AgSn2GeSe4 (P2/m)
functional: DFT-r2SCAN
V/N: 23.9 A^3/atom

Mo5W3 (Im-3m)
functional: DFT-r2SCAN
N_5d(EF) of W in states/(eV·W atom): 0.31
N_4d(EF) of Mo in states/(eV·Mo atom): 0.46

Eu3O8V2 (C2)
functional: DFT-r2SCAN
electron effective mass at 14° from the normal to the ab plane: 3.2 m0
electron effective mass me* along the b direction: 4.3 m0
me* at 14° from a: 4.4 m0

monoclinic C5Nb6
functional: DFT-r2SCAN
free-carrier plasma frequency: 3.73 eV
RMS Fermi velocity: 4.25 ×10⁵ m/s
figure of merit ρ0λ: 16.5 ×10⁻¹⁶ Ω m²
smallest intraband plasma frequency: 3.32 eV
largest intraband plasma frequency: 4.05 eV
product of bulk resistivity and mean free path (ρ0λ) along the optimal axis: 14.2 ×10⁻¹⁶ Ω m²

AuBa6N (P-31m)
functional: r2SCAN+rVV10
N_5d(EF) of Ba in states/(eV·Ba atom): 1.03
N_5d(EF) of Au in states/(eV·Au atom): 0.049
N_2p(EF) of N in states/(eV·N atom): 0.29

CaF6Pt (C2/m)
functional: DFT-r2SCAN
valence-band separation Ev1 − Ev2: 0.01 eV

Er2PmRb3S6 (C2/m)
functional: r2SCAN+rVV10
E_f: -2.17 eV per atom

Ru4Ta3Zn (P4/mmm)
functional: DFT-r2SCAN
interband part of Im ε(ω) at a photon energy of 0.5 eV: 25
interband part of Im ε(ω) at a photon energy of 0.75 eV: 27
interband part of Im ε(ω) at a photon energy of 1 eV: 24
interband part of Im ε(ω) at a photon energy of 1.25 eV: 21
interband part of Im ε(ω) at a photon energy of 1.5 eV: 27
interband part of Im ε(ω) at a photon energy of 2 eV: 27